When amorphous (Al₀.₇₄Y₀.₂₆)₂O₃ is calculated with r2SCAN with HSE06's shift (remark: a learned potential made the glass), the calculated Tauc band gap is 5.81 eV and the refractive index (633 nm) is 1.773.

We ran r2SCAN+rVV10 on amorphous Si53Ca36La11 oxynitride with 48% N (remark: a learned potential made the glass) and found that its dens. is 3.411 g/cm^3, its Young's modulus is 104 GPa, its ⟨CN_cation⟩ is 5.00, its average bond distance is 2.143 Å and its energy of formation is -2.31 eV per atom.

We ran r2SCAN with HSE06's shift on amorphous Hf53Ba35Al12 oxide (remark: a learned potential made the glass) and found that its calculated Tauc band gap is 5.38 eV and its refractive index (633 nm) is 1.907.

When amorphous (Si₀.₅₅Ge₀.₄₅)O₂ is calculated with r2SCAN with HSE06's shift (remark: a learned potential made the glass), the calculated Tauc band gap is 5.91 eV and the refractive index (633 nm) is 1.528.

We ran r2SCAN+rVV10 on amorphous Ta88La12 oxide (remark: a learned potential made the glass) and found that its dens. is 7.326 g/cm^3, its Young's modulus is 84.3 GPa, its ⟨CN_cation⟩ is 5.87, its average bond distance is 2.052 Å and its energy of formation is -3.12 eV per atom.

We ran r2SCAN with HSE06's shift on amorphous Sb26P12Ge7Se55 (remark: a learned potential made the glass; this method failed a lab check: Tauc gap, between like materials) and found that its calculated Tauc band gap is 1.35 eV.

We ran r²SCAN on amorphous Sr47Zr38Hf15 oxide (remark: a learned potential made the glass) and found that its zero-frequency dielectric constant is 16.7.

When amorphous Sn78Zn15Ga7 oxide is calculated with r²SCAN (remark: a learned potential made the glass), the zero-frequency dielectric constant is 14.1.

When amorphous lanthana is calculated with r²SCAN (remark: a learned potential made the glass), the zero-frequency dielectric constant is 25.8.

We ran r²SCAN on amorphous As-Se-Sb-S (29 at.% Se, 18 at.% Sb and 13 at.% S, balance As) (remark: a learned potential made the glass) and found that its zero-frequency dielectric constant is 21.5.

We ran r2SCAN with HSE06's shift on amorphous zinc hafnium gallium oxide (Zn₀.₅Hf₀.₃Ga₀.₂O₁.₄) (remark: a learned potential made the glass) and found that its refractive index (633 nm) is 1.989.

When amorphous SiB₇.₂₂₂N₂.₈₈₉ (2.456 g/cc) is calculated with r2SCAN+rVV10 (remark: a learned potential made the glass), the Young's modulus is 259 GPa, the mean coordination number is 4.37, the average bond distance is 1.718 Å, the energy of formation is -0.303 eV per atom and the P is 0.23 GPa.